Computed values

Q: What does PBEsol give for ferroelectric orthorhombic HfO$_{2}$ (-1.2% isotropic strain within the (001) plane)?
A: The strain-induced change in total energy is 4.849 meV/atom and the ⟨σ$_{∥}$⟩ (tension positive) is -5.920 GPa.

Measurements on W (Im-3m) find a shear modulus of 153 GPa (bcc), a Young's modulus of 407 GPa (bcc, 293 K), a C11 of 513 GPa (single crystal) and a C12 of 198 GPa (cubic, single crystal, 293 K).
Task: estimate the PBE result for W.
Answer: density of states within about 0.2 eV of the Fermi energy 0.448 states/eV per atom, average Fermi velocity 7.874 10⁵ m/s, Voigt–Reuss–Hill shear modulus 153.1 GPa, isotropic Young's modulus in the Voigt–Reuss–Hill (VRH) scheme 393.6 GPa, elastic stiffness coefficient c$_{11}$ 524.1 GPa and elastic stiffness coefficient c$_{12}$ 197.5 GPa

Q: What does HSE06 give for a sheet of MgCdCl4?
A: The valence band maximum below the vacuum level is 8.9 eV.

Q: What does HSE06@PBE give for a sheet of In2PBr (-1.2% biaxial strain in its plane) (remark: doubtful: the k-points may have missed a band edge, or a crossing of bands)?
A: The valence band maximum below the vacuum level is 5.7 eV.